Crystal  Method  γ_int [J/m^2]
PtTe on CdZnTe2(110)  r2SCAN  0.69
Pt₇Cu deposited on InAlAs₂(110)  r2SCAN  -0.19
ScNi₂ deposited on 6H-SiC(0001)  r2SCAN  1.15
ScPt deposited on H-terminated diamond(001)  r2SCAN  1.81
Ho deposited on Cd₂SeTe(001)  r2SCAN  -2.60
ScZn deposited on InP(001)  r2SCAN  -0.90
Rh₂P deposited on GaN(000-1)  r2SCAN  2.32
ScNi₂Ga deposited on AlN(0001)  r2SCAN  1.39
HfGe₂ deposited on β-Ga₂O₃(100)  r2SCAN  -2.32
Ti5Si3 on InAlP2(001)  r2SCAN  0.24
Dy on GaP(110)  r2SCAN  -2.97
ZrGa2 on GaN(0001)  r2SCAN  0.37